Simulation summary

At the GGA-PBEsol level, trigonal FeCo3Ga2 [No. 164] shows a lattice constant a of 3.990 Å and a lattice constant c of 9.814 Å. According to r²SCAN, substitutional vanadium on the niobium site in tetragonal NbMo7 [No. 123] (1 in 4) has a lattice constant a of 4.465 Å, a lattice constant c of 6.317 Å, a mean distance from the doped site to its 8 nearest neighbours of 2.712 Å and a change in volume per atom of -0.865 %. According to LDA, the (001) surface of NaScGe2O6 [C2/c] (5.3 Å film) has an ionization energy of 6.16 eV. According to HSE, the (10-11) rhombohedral Pt2Sn3 surface [No. 167] (5.6 Å film) has a calculated band gap of 0.00 eV.